Calculated properties

KNaRbIrH6 in No. 216 by hybrid DFT (HSE06) -> volume 14.7 A^3/atom
Hf2SnSb3 in No. 115, +2.25% biaxial strain in the (100) plane by DFT-PBEsol -> lowest Γ-point phonon frequency excluding acoustic modes (imaginary reported as negative) 54.25 1/cm
Au2AsPO8 in C2, +1.2% uniaxial strain along [010] by DFT-PBEsol -> ε(0) 6.0
In2GaAsSb2 in I-4m2 by DFT-PBEsol -> lowest Γ-point phonon frequency excluding acoustic modes (imaginary reported as negative) 43.23 1/cm
HfFe4Pd in No. 216, +4.5% shear strain between [110] and [001] by PBEsol+DMFT -> largest persistent d-electron local moment in the paramagnet 1.598 μ_B, largest instantaneous d-electron local moment 2.277 μ_B, quasiparticle mass enhancement 1/Z 3.537
CsAuCaTe2 in No. 67 by hybrid DFT (HSE06) -> volume 41.4 A^3/atom
SbSeO in No. 139 by hybrid DFT (HSE06) -> lowest Γ-point phonon frequency excluding acoustic modes (imaginary reported as negative) -123.0 1/cm
ScPt2Zn in I4/mmm, -2.25% uniaxial strain along [100] by r2SCAN+SOC -> DOS within ~0.2 eV of E_F 0.301 states/eV per atom, average Fermi velocity 7.095 10⁵ m/s, elastic strain energy 3.277 meV per atom, applied uniaxial stress (σ > 0 for tension) -2.736 GPa
SnGeO4 in No. 119, -1.6% biaxial strain in the (001) plane by evGW@r2SCAN -> calculated band-gap energy 4.17 eV
Ba2O2Te in No. 12 by DFT-PBEsol -> electron effective mass m* 0.40 m_0
PbHg2MgTeS3 in P1 by DFT-PBEsol -> ε(0) 16.7
Ru2RhNiAl4 in Pmm2 by hybrid DFT (HSE06) -> calculated band-gap energy 0.00 eV